Computed values

formula	space group	functional	bare plasma frequency ωpl [eV]	rms Fermi velocity ⟨v_F²⟩^(1/2) [×10⁵ m/s]	product of resistivity and mean free path [×10⁻¹⁶ Ω m²]	ωp,min [eV]	Drude plasma energy (maximum over directions) [eV]	resistivity–mean free path product along the best axis [×10⁻¹⁶ Ω m²]
Au1 Ir1 La2 Mg4	Amm2	r2SCAN meta-GGA	2.83	3.74	25.3	1.75	3.93	14.0
Au2 Ca3 Ge4	C2/m	r2SCAN meta-GGA	3.35	5.02	23.4	2.28	4.28	14.8
Cu14AuAl	Amm2	r2SCAN meta-GGA	6.81	8.51	9.52	6.62	6.98	9.24
Ga2 Sb2 Ti5	Cmce	r2SCAN meta-GGA	1.88	1.95	28.6	1.66	1.99	25.7
Mn3Pt	I4/mmm	r2SCAN meta-GGA	3.35	4.05	19.3	2.69	3.64	16.3
Y2CuSn4	Amm2	r2SCAN meta-GGA	3.64	6.66	27.0	2.40	4.18	21.4
As1 Ga1 Sr1	Pnma	r²SCAN+rVV10	0.89	4.37	296	0.56	1.25	161
Ca2 Pd1 Rh1 Sn4	Amm2	r2SCAN meta-GGA	4.52	6.94	17.3	4.06	4.89	14.4
Ba3 In2 O9 Os1	Immm	r2SCAN meta-GGA	0.67	0.87	103	0.28	0.81	70.1
Al1 Ga2 Nb1	I4/mmm	r2SCAN meta-GGA	1.87	3.86	59.5	1.32	2.64	31.1
Rh2 Te2 Y7	Imm2	r2SCAN meta-GGA	1.28	1.66	54.8	0.82	1.84	29.7
BaPd5P3	Cmcm	r2SCAN meta-GGA	2.54	3.42	29.2	1.69	3.24	19.1